First-principles data

We ran SevenNet-l3i5 (machine-learned potential) on ZrSi3O8 (space group Cm) and found that its formation energy is -2.55 eV per atom.
We ran revTPSS on Zr3Ta2Si3 (space group P63/mcm) and found that its formation energy is -0.88 eV per atom.
When In2GaAl3N6 (space group P3m1) is calculated with PET-OMAD-S+D3(BJ) (machine-learned potential), the formation energy is -0.68 eV per atom.
We ran rev-vdW-DF2 on NbW3S8 (space group P-6m2) and found that its formation energy is -1.02 eV per atom.
We ran rev-vdW-DF2 on Hf2TiS6 (space group P-3m1) and found that its formation energy is -1.63 eV per atom.
When Ga4TeSeS2 (space group Fmm2) is calculated with GGA-PBEsol, the formation energy is -0.37 eV per atom.
When Pd4Co2Si3 (space group Amm2) (spins ferromagnetic) is calculated with r²SCAN (remark: doubtful: it includes the strain energy of another functional's geometry), the formation energy is -0.50 eV per atom.
When MoRu2Al (space group Fm-3m) is calculated with GGA-PBE, the formation energy is -0.29 eV per atom.